First-principles data

Q: What does HSE06 ΔSCF on r²SCAN+rVV10 geometries give for an F atom (bonded to Si; accepting an H bond from O; one of 2 alike) of intact adsorbed SiF2 on amorphous Al2O3 surface with OH at an areal density of 7.2 nm⁻² (adsorption density 0.90 nm⁻²) (remark: its lab check passed, but had no case like this; one small patch, and a learned potential made the glass; the surface is metastable, as it has a lower form; a bond of the surface opens)?
A: The EB(F 1s) (adsorbate-free surface E_vac = 0, calibrated to one experimental line) is 690.65 eV.